compound & symmetry & system & theory & remark & electron band mass [m_0] \\
\hline
Mg2CaHgS4 & R3m & - & PBE & - & 0.42 \\
PbSiN$_{2}$ & P3m1 & +0.5% biaxial strain in the (0001) plane & r2SCAN+rVV10 & doubtful & 0.60 \\
NaHP2O6 & R32 & - & PBE+D3(BJ) & - & 0.29 \\
CeOTe & F-43m & - & PBEsol & doubtful & 5.01 \\